* amorphous form of InGaZnO4, In atom (bonded to 5 O; 3.42 Å from the defect) at interstitial H (charge -1; as H on metal; nearest metals Zn at 1.7 Å, In at 2.1 Å, Zn at 2.9 Å, Ga at 3.0 Å and In at 3.2 Å): HSE06 on r2SCAN geometries (remark: such values missed their lab check, which had only other elements; a learned potential made the glass; usually not the lowest form at this charge; includes a lasting rearrangement of the glass) ¹¹⁵In quadrupolar coupling constant C_Q 221 MHz